First-principles data

At the ωB97M-V//r²SCAN+rVV10 level, AsH3 adsorbed on hydroxylated β-Ga2O3(010), with 5.8 terminal OH and 5.8 bridging OH per nm² (coverage 0.73 per nm², intact) (remark: not checked against measurements) shows an adsorption energy (negative if bound) of -0.43 eV.

According to RPBE//rev-vdW-DF2, Al(Me-amd)(CH3) adsorbed on Al/Cu-terminated θ-CuAl2(101) (Me-amd: N,N'-dimethylacetamidinate) (remark: the same calculation in rev-vdW-DF2 missed its lab check) has a formation energy (against Al(s), CH4(g), NH3(g) and H2(g)) of 4.91 eV.

At the r²SCAN molecular dynamics level, one impact of a neutral 25 eV Ar atom on Cl-covered W(110) (7.1 Cl nm⁻², added to the bare surface) (normal incidence, impact parameter 1.48 Å to Cl (1.9 Å above the top) and 0.57 Å to W (at the top), slab at 0 K, depths below the host's highest atom, negative above it) (remark: one trajectory, not a mean) shows a kinetic energy of the slab (at 226.2 fs) of 7.70 eV.

At the HSE06 level, a V_O–S pair near the orthorhombic Hf0.5Zr0.5O2(100)/amorphous SiO2 heterointerface (0.3 Å deep in the o-phase Hf0.5Zr0.5O2, relative to interface 1) (remark: one site in one model; the passivant doesn't stay bonded at the defect; its depth differs with its charge) shows a net spin moment (charge state +6) of 0.00 μB, a length of the S atom's shortest bond, to O (charge state +6) of 1.468 Å and an intrinsic atomic orbital (IAO) charge of the S atom (charge state +6) of 1.68 e.

According to DD-PBE0 on r²SCAN geometries, an extra Ti atom in amorphous SiO2 (charge 0, mean over cells) (remark: not checked against measurements; a learned potential made the glass; may be too low, as a lower state was found; a lower path may be missing; a saddle is unconfirmed) has a barrier to migrate 10 Å from its lowest site of 3.05 eV.

At the HSE06 ΔSCF on r²SCAN+rVV10 geometries level, a surface Zn atom (bonded to 3 O, and to F of the adsorbate; level with the adsorbate-free surface's top heavy atom) beside intact adsorbed MoF6 on bare wurtzite ZnO(10-10) surface (surface coverage 0.75 nm⁻²) (remark: its lab check passed, but had no case like this; its calibration, in a metal, may not carry over; at best metastable, as a reacted form is lower; a bond of the surface opens) shows a core-level Zn 2p3/2 binding energy (from the vacuum level of the adsorbate-free surface, calibrated to one measured line) of 1027.01 eV.

According to ωB97M-V/C-PCM//B3LYP-D4, the aqueous oxidation of the Ge-Ge bond of Ge(OH)3-GeH3 (a cluster model of germanium) by H2O2 with HF (3 further explicit waters, etchant at 1 mol/L, its parts already together, multistep oxidation) (remark: this method missed its lab check) has a Gibbs energy of the reactant complex relative to the separated reactants (25 °C) of 14.5 kJ/mol, a Gibbs energy of the first transition state relative to the separated reactants (Ge-O forms, Ge-Ge breaks and 2 H transfers, 25 °C) of 75.2 kJ/mol, a Gibbs energy of the intermediate relative to the separated reactants (with the bond broken and nothing in its place, 25 °C) of 37.7 kJ/mol, a Gibbs energy of the second transition state relative to the separated reactants (Ge-O forms, O-O breaks and 3 H transfers, 25 °C) of 114.1 kJ/mol and a Gibbs energy of the product complex relative to the separated reactants (25 °C) of -362.4 kJ/mol.

According to r2SCAN, the P-4m2 phase of InAlP2 in which cadmium substitutes for 12.5% of the aluminum atoms (1.4×10²¹ dopants per cm³) (ordered alloy, periodically repeated neutral dopants, lattice constants fixed at the undoped r2SCAN values) (remark: not checked against measurements) has a mean linear lattice strain if the cell were freed of 0.443 %, a lattice strain along c if the cell were freed of 0.250 %, a lattice strain perpendicular to c if the cell were freed of 0.540 %, a linear lattice strain per dopant density of 3.26 Å³ and a calculated change in the band gap from the dopants' lattice strain alone of 0.033 eV.

At the HSE06 on r²SCAN geometries level, an O atom (bonded to 4 In; 3.46 Å from the defect) at an O vacancy holding one H (charge -1; as H on metal; the missing O was bonded to 4 In; nearest metals In at 1.7 Å, In at 2.3 Å, In at 2.4 Å, In at 2.7 Å and In at 3.2 Å) in amorphous In-Ga oxide (In:Ga = 3:1) (remark: such values missed their lab check; a learned potential made the glass; it may ionize in a larger cell; metals trap two of the electrons, and in HSE06 such forms are almost never as stable as charge +1; the sign means little, as η is near 1) shows a quadrupole coupling C_Q of ¹⁷O of 2.25 MHz.

According to HSE06, interstitial Ru (Ru_i) in 4H-SiC (P63mc) (4H polytype, charge -1, spin 1/2, about C1 symmetry, nucleus: C with 4 Si at 1.80 to 2.02 Å and 1 Ru at 2.17 Å, 2.17 Å from the atom with the most spin) has a principal ¹³C hyperfine value (smallest in size) of -0.94 MHz, a principal ¹³C hyperfine value (middle in size) of -2.42 MHz, a principal ¹³C hyperfine value (largest in size) of 10.3 MHz and a core-polarization part of the isotropic ¹³C hyperfine coupling of -4.12 MHz.

According to transition-state theory on RPBE with r²SCAN+rVV10's prefactor, a stepped Ir(100) surface with a single Zn adatom at a close-packed step (remark: the same calculation in r2SCAN+rVV10 missed its lab check on barriers) has a rate per path of hopping along the step's foot (25 °C) of 47000 s⁻¹, a rate per path of hopping along the step's foot (100 °C) of 1.9e+06 s⁻¹, a rate per path of hopping along the step's foot (250 °C) of 1.3e+08 s⁻¹ and a rate per path of hopping along the step's foot (400 °C) of 1.4e+09 s⁻¹.

At the HSE06 ΔSCF on r²SCAN+rVV10 geometries level, an N atom (bonded to 2 C and Zr) of intact adsorbed ZrCp(NMe2)3 on clean Ge(100)-p(2×2) with buckled dimers (surface coverage 0.78 nm⁻²) (remark: its lab check passed, but had no case like this; less sure, as electrons probably drifted into a level that the hole pulls down) shows a core-level N 1s binding energy (from the vacuum level of the adsorbate-free surface, calibrated to one measured line) of 404.05 eV.

At the harmonic transition-state theory on RPBE//rev-vdW-DF2 level, the reaction SiH2I2* → SiHI2* + H* on Si-terminated C54-TiSi2(111) precovered with 5.9 I per nm² (1.36 nm² cell) (remark: the layer has a lower arrangement that the search missed; the surface itself rearranges; only an estimate, as no saddle converged; the reactant is unbound in this method, so this means little) shows a log10 of the forward rate constant in s⁻¹ (200 °C) of -7.2, a log10 of the forward rate constant in s⁻¹ (300 °C) of -3.9 and a log10 of the forward rate constant in s⁻¹ (400 °C) of -1.5.

At the PBEsol ΔSCF on r²SCAN+rVV10 geometries level, an O atom (in C8H23OSb2Si2; bonded to C and Sb; accepting an H bond from O) of the adsorbed product of the step O-Sb(OEt)2* + Sb(SiMe3)3 → O-Sb(OEt)(Sb(SiMe3)2)* + SiMe3(OEt) (earlier: Sb(OEt)3 binds at O-H and loses OEt as EtOH) on α-cristobalite SiO2(101) with 4.9 single silanols per nm² (coverage 0.61 per nm²) (remark: not checked against measurements; the product may have lower forms; less sure, as electrons probably drifted into a level that the hole pulls down) shows a core-level O 1s binding-energy shift (relative to O bonded to C and Sb in gaseous Sb(OEt)3) of 0.15 eV.

At the r²SCAN+rVV10 with HSE06 band edges level, Ni on Mo's site in 2H-MoSe2 (P63/mmc) (in the growth that favours it most, with chemical potentials relative to the elements of -0.5 eV for Ni and -1.7 eV for Mo) (remark: the defect may not keep this charge in a larger cell; not checked against measurements) shows a formation energy with Fermi level at valence band top (charge +2) of 2.94 eV, a formation energy with Fermi level at valence band top (charge -3) of 6.16 eV and a formation energy with Fermi level at valence band top (charge -4) of 7.88 eV.

At the harmonic transition-state theory on optB88-vdW//rev-vdW-DF2 level, loss of H from adsorbed AlH(N(CH3)2) to adsorbed Al(N(CH3)2) plus adsorbed H on NiAl(100) (Al termination) (remark: the same calculation in rev-vdW-DF2 missed its lab check on barriers) shows a log10 of the forward rate constant in s⁻¹ (200 °C) of 10.2, a log10 of the forward rate constant in s⁻¹ (300 °C) of 10.8, a log10 of the forward rate constant in s⁻¹ (400 °C) of 11.2 and a log10 of the backward rate constant in s⁻¹ (300 °C, per site at unit coverages) of 9.2.